Simulation summary

rhombohedral Ca-La-Zn compound Ca2La2Zn3 (No. 166) by r²SCAN => atomic volume 28.6 Å3/atom